Calculated properties

Calculations on phosphorus incorporated on the indium sublattice in AlIn3As4 (P-43m) (ordered phase of the alloy) with r2SCAN+rVV10 yield a number of unpaired electrons in the +2 charge state of 0.0, a number of unpaired electrons in the +1 charge state of 1, a number of unpaired electrons in the 0 charge state of 0.0 and a P site-projected magnetic moment inside the PAW augmentation sphere, defect charge +1 of 0.10 Bohr magnetons.